Simulation summary

compound & system & functional & remark & ⁶⁷Zn quadrupole coupling C_Q (eQV_zz/h) [MHz] \\
\hline
amorphous Ga-Zn-O with Ga:Zn = 1:2 & Zn atom (bonded to 5 O; 3.54 Å from the defect) at an O vacancy holding one H (charge -1; as H on metal; the missing O was bonded to 1 Ga and 2 Zn; nearest metals Zn at 1.3 Å, Zn at 2.0 Å, Ga at 2.7 Å, Ga at 3.2 Å and Ga at 3.4 Å) & HSE06 on r2SCAN geometries & such values missed their lab check; a learned potential made the glass; metals trap two of the electrons, and in HSE06 such forms are almost never as stable as charge +1 & -21.0 \\
amorphous In-Ga-Zn oxide (In:Ga:Zn = 2:1:3) & Zn atom (bonded to 4 O; 3.97 Å from the defect) at interstitial H (charge +1; as a hydroxyl; nearest metals Zn at 2.4 Å, In at 2.7 Å, In at 2.7 Å, Zn at 2.9 Å and Zn at 3.0 Å) & LAK on r2SCAN geometries & such values missed their lab check; a learned potential made the glass & 15.4 \\